We ran r²SCAN+rVV10 on MnCo₂In₃ [Cmmm, no. 65] and found that its magnetic moment per atom is 1.02 μB per atom.
We ran r²SCAN on MnCo2Sn [Fm-3m] (+1.5% biaxial strain in the (001) plane) (remark: without LO-TO splitting) and found that its ω_max(Γ) is 242 1/cm.
We ran GGA-PBEsol on HfW₂TiSi₄ [Pm, no. 6] (remark: doubtful) and found that its electron-phonon resistivity at 300 K is 58.5 μΩ cm.
When MgHg₂ZnTe₂S₂ [Fmm2, no. 42] is calculated with PET-OMat-S (machine-learned potential), the bulk modulus K is 43 GPa.
We ran DD-r²SCANH+SOC on YAlCl₆ [C2, no. 5] and found that its theoretical E_g is 7.95 eV.
When MnIr₂Al [Fm3̄m, no. 225] (constrained to the MnCo₂Al lattice) is calculated with HSE, the density of states N(E) averaged over approximately E_F ± 0.2 eV is 0.309 states/eV per atom, the spin polarization ratio near the Fermi energy is 57.01 % and the maximum local spin moment is 4.045 μ_B.
When Ni₆SnSb [P6̄m2, no. 187] is calculated with optPBE-vdW, the theoretical E_g is 0.00 eV.
When Rb₃WO₃F₃ [R3, no. 146] (constrained to the K₃WO₃F₃ lattice) is calculated with GGA-PBEsol, the theoretical direct band gap is 4.736 eV.